Computed values

Task: estimate the r²SCAN+rVV10 result for K2Yb2BiP (P4mm).
Answer: Yb–P nearest-neighbor distance 2.85 angstrom, Yb–Bi nearest-neighbor distance 3.16 angstrom, K–Bi nearest-neighbor distance 3.41 angstrom and K–P nearest-neighbor distance 3.53 angstrom

Task: estimate the r²SCAN+U+rVV10 result for MoP5O15 (P21/m, #11).
Answer: P–O nearest-neighbor distance 1.45 angstrom and Mo–O nearest-neighbor distance 1.97 angstrom

Q: What does DFT-r2SCAN give for NpO(AsO4) (C2/c, #15)?
A: The As–O nearest-neighbor distance is 1.68 angstrom and the Np–O nearest-neighbor distance is 2.05 angstrom.

Q: What does DFT-r2SCAN give for In3Ga4Sn2 (P-1)?
A: The distance between nearest gallium atoms is 2.55 angstrom, the In–Ga nearest-neighbor distance is 2.83 angstrom and the Ga–Sn nearest-neighbor distance is 2.85 angstrom.

Q: What does DFT-r2SCAN give for Mn2MoSe4 (P1, #1)?
A: The Mn–Se nearest-neighbor distance is 2.43 angstrom and the Mo–Se nearest-neighbor distance is 2.52 angstrom.

Task: estimate the r²SCAN+U+rVV10 result for Cs2AgCrCl6 (P-3m1, #164).
Answer: Cr–Cl nearest-neighbor distance 2.38 angstrom, Ag–Cl nearest-neighbor distance 2.69 angstrom and Cs–Cl nearest-neighbor distance 3.56 angstrom

Task: estimate the DFT-r2SCAN result for NiAsSe (Pca21).
Answer: Ni–As nearest-neighbor distance 2.40 angstrom and Ni–Se nearest-neighbor distance 2.45 angstrom

Task: estimate the r²SCAN+U result for Li2MgVF6 (R3, #146).
Answer: Li–F nearest-neighbor distance 1.89 angstrom, Mg–F nearest-neighbor distance 1.97 angstrom and V–F nearest-neighbor distance 2.08 angstrom

Task: estimate the r²SCAN+U+rVV10 result for KAlVCl6 (P-31c, #163).
Answer: Al–Cl nearest-neighbor distance 2.33 angstrom, V–Cl nearest-neighbor distance 2.48 angstrom and K–Cl nearest-neighbor distance 3.07 angstrom

Q: What does r²SCAN+rVV10 give for BaSrPt2As2 (P-3m1, #164)?
A: The Pt–As nearest-neighbor distance is 2.47 angstrom, the Sr–Pt nearest-neighbor distance is 3.30 angstrom and the Ba–As nearest-neighbor distance is 3.43 angstrom.

Q: What does r²SCAN+rVV10 give for K3Dy2TmSe6 (C2/m, #12)?
A: The Tm–Se nearest-neighbor distance is 2.84 angstrom, the Dy–Se nearest-neighbor distance is 2.87 angstrom and the K–Se nearest-neighbor distance is 3.25 angstrom.

Q: What does DFT-r2SCAN give for LaCo6Ga6 (Immm, #71)?
A: The distance between nearest cobalt atoms is 2.49 angstrom, the Co–Ga nearest-neighbor distance is 2.52 angstrom and the La–Ga nearest-neighbor distance is 3.00 angstrom.